Simulation summary

| Crystal | Symmetry | System | Theory | Result |
|---|---|---|---|---|
| (110)-oriented full-Heusler TiCo2Si surface | - | 6.0 Å thick | DFT (PBEsol) | WF 4.42 eV |
| LaBi3 | - | (100) film, ~9 Å thick ({110} of the parent tetragonal lattice), outermost Bi replaced by Mg | HSE06 hybrid DFT | D(E) averaged from about 0.2 eV below to about 0.2 eV above EF 0.471 states/eV per atom |
| (100)-oriented Ca2Ir2In surface | P4/mbm, No. 127 | 13.7 Å thick | WC | WF 3.03 eV |
| FeBi2O6 | P42/mnm, No. 136 | - | DFT (PBEsol) | D(E) averaged from about 0.4 eV below to about 0.4 eV above EF 0.393 states/eV per atom; spin polarization near the Fermi level -10.69 %; highest spin magnetic moment among all atomic sites 1.723 μ_B |
| (110)-oriented Ti5Mo3 surface | P4/mmm, No. 123 | 9.0 Å thick | r2SCAN meta-GGA | average nearest-neighbor distance ⟨dNN⟩ 2.588 Å; geometric slab thickness excluding atomic radii 6.672 Å; minimum interatomic distance 2.558 Å |
| Mg2SeIBr | C2/m | - | HSE06+D3(BJ) | calculated energy gap 3.74 eV |
| (100)-oriented CsTiSeS2 surface | P-1, No. 2 | 21.5 Å thick | DFT (PBEsol) | γ_surf 0.32 J m-2 |
| Sc2InN3 | Pmmn | (010) surface, 9.1 Å film | WC | electron affinity χ 2.78 eV |